Crystal	Space group	Theory	Result
CaCu2GaGe	Imm2	r²SCAN	abs. cross section per particle volume (small sphere in water, 400–700 nm) 16 μm²/μm³; abs. cross section per particle volume (small sphere in water, 700–1350 nm) 7.4 μm²/μm³
Na₄CrV₃O₈	C2/m	r²SCAN+U	minimum V–O interatomic distance 2.01 Å; minimum Cr–O interatomic distance 2.02 Å; minimum Na–O interatomic distance 2.33 Å